DFT results

| Crystal | Case | Theory | Remark | Result |
|---|---|---|---|---|
| hydrogen interstitial defect in amorphous In-Ga-Zn oxide of metal composition In:Ga:Zn = 5:1:3 | S6 (168-atom structural model) | HSE | a learned potential made the glass; not checked against measurements; the RPA puts such levels lower in energy | transition level below conduction band (+1/-1, between each charge's most stable site, counting only the hydride at -1) -1.27 eV; transition level below conduction band (+1/-1, between each charge's most stable site) -0.92 eV |
| molecular N$_2$ interstitial defect in amorphous InZnO (In/Zn = 2/1) | at a site beside a void where it rests at charge 0 as an N2 molecule, with N bonded to Zn at 2.14 Å, and N bonded to Zn at 2.24 Å, Fermi level at the conduction band minimum, against N2 gas | HSE06 (relaxed in HSE06) | a learned potential made the glass; not checked against measurements; without dispersion; one site in one model | formation energy (charge 0) 1.75 eV |